- amorphous InGaZnO4 of low density (5.53 g/cm³), O atom (bonded to 1 In, 1 Ga and 2 Zn at 1.87 to 2.29 Å), defect-free, quenched sample 6: r²SCAN (remark: such values missed their lab check; a learned potential made the glass) ¹⁷O NMR quadrupolar coupling parameter C_Q 1.49 MHz, asymmetry parameter of the nuclear quadrupole interaction 0.47